CuSnS₃ (R3̄, no. 148) | r²SCAN+D3(BJ) | lowest optical phonon at the zone centre (negative if imaginary): 66.17 cm⁻¹
Cd4HgS4Te (Imm2), -1% biaxial strain in the (001) plane | HSE06 | lattice constant a: 4.233 Å | lattice constant b: 4.233 Å | lattice constant c: 30.36 Å | density: 5.532 g/cm³ | mean distance to the nearest neighbour: 2.583 Å | shortest distance from S to its first shell of neighbours: 2.555 Å
Zr₂PtS₂Se₄ (P3m1, no. 156) | rVV10 (remark: without LO-TO splitting) | highest zone-center phonon frequency: 299 cm⁻¹
Ag₃SbS₂Te₂ (C2, no. 5) | r²SCAN+D4 (remark: doubtful: it includes the strain energy of another functional's geometry) | formation energy: -0.11 eV per atom
ZnCdGa₄O₈ (C2/m, no. 12) | r2SCAN | volume: 10.8 Å³ per atom
KCd₂InTe₂Se₂ (Fmm2, no. 42) | r2SCAN | formation energy: -0.75 eV per atom
Si₇Sn (I4̄2m, no. 121) | r2SCAN | volume: 21.6 Å³ per atom
Sr₂CN₂I₂ (C2/m, no. 12) | r2SCAN | lowest optical phonon at the zone centre (negative if imaginary): 48.97 cm⁻¹ | mean lattice thermal conductivity at 300 K: 1.586 W/(m K) | mean lattice thermal conductivity at 300 K with a single isotope of each element: 1.586 W/(m K)
NaN3 (I4/mcm) | PBEsol (remark: without LO-TO splitting) | highest zone-center phonon frequency: 2115 cm⁻¹
Tl₃BiTe₄ (I4/mmm, no. 139) | LDA | lowest optical phonon at the zone centre (negative if imaginary): 22.25 cm⁻¹
inverse perovskite La₃SnN | BEEF-vdW | density of states within about 0.4 eV of the Fermi level: 0.771 states/eV per atom | highest zone-centre vibration of the computed cell: 289.6 cm⁻¹
Co₂AlSi (P4/mmm, no. 123) | SevenNet-0 (machine-learned potential) (remark: without LO-TO splitting) | highest zone-center phonon frequency: 337 cm⁻¹
CdHg₃O₄ (Pm, no. 6), +2% biaxial strain in the (010) plane | PET-MAD-S 1.6+D3(BJ) (machine-learned potential) | lowest optical phonon at the zone centre (negative if imaginary): 44.44 cm⁻¹
Sc₂Tl₂SSe₃ (P3m1, no. 156) | PBEsol (remark: doubtful) | static dielectric constant: 27.7
ScV₂N₃ (Immm, no. 71) | PET-MAD-S 1.6 (machine-learned potential) | volume: 9.4 Å³ per atom
KF2 (I4/mmm) | HSE06 | density of states within about 0.2 eV of the Fermi level: 1.279 states/eV per atom | mean Fermi velocity: 1.054 10⁵ m/s
HgInNO (Pmc21) | HSE06 | calculated band gap: 0.00 eV
GaAlB2P4 (Pm), -1.6% biaxial strain in the (100) plane | HSE06 (remark: without LO-TO splitting) | highest zone-center phonon frequency: 760 cm⁻¹
L12 TiNi3 (Pm-3m) | r2SCAN | lowest optical phonon at the zone centre (negative if imaginary): 204.5 cm⁻¹
Sr₂YAgS₄ (P2/m, no. 10), on the lattice of Sr2YAgSe4 | r2SCAN (remark: without LO-TO splitting) | highest zone-center phonon frequency: 250 cm⁻¹
GaAl₄AsSb₄ (R3m, no. 160) | optB86b-vdW (remark: doubtful: it includes the strain energy of another functional's geometry) | formation energy: -0.17 eV per atom
Rb₂NaP (P6₃/mmc, no. 194) | LDA | shear modulus (Hill average): 11.18 GPa | Young's modulus (Hill average): 28.05 GPa | elastic constant C11: 37.58 GPa | elastic constant C12: 13.58 GPa | elastic constant C13: 11.33 GPa
Ba4CaTe5 (R-3m) | MACE-MPA-0 (machine-learned potential) | lowest optical phonon at the zone centre (negative if imaginary): 34.38 cm⁻¹
NbPt₂S₂Se₄ (P3m1, no. 156) | GFN1-xTB (tight binding) | density of states within about 0.2 eV of the Fermi level: 0.965 states/eV per atom
Zr4SiSn (I422) | r2SCAN | volume: 21.2 Å³ per atom
KSnSe2S (P-1) | PBEsol (remark: doubtful) | static dielectric constant: 12.9
CsInO₂ (R3̄m, no. 166), on the lattice of RbInO2 | evGW0@PBEsol | calculated band gap: 4.02 eV
LiTaOsPb (F4̄3m, no. 216) | LDA | volume: 15.8 Å³ per atom
KAu₂ (Imma, no. 74) | PET-OMAD-S (machine-learned potential) | bulk modulus: 51 GPa
BaInGa₃ (I4̄m2, no. 119) | vdW-DF2 | volume: 29.3 Å³ per atom
ZrTi₂Co₆Ge₃ (Immm, no. 71) | SOGGA11 | volume: 13.5 Å³ per atom
Sc₃Ru₃Ge₂Si (P6̄2m, no. 189) | HSE06 | density of states within about 0.2 eV of the Fermi level: 0.129 states/eV per atom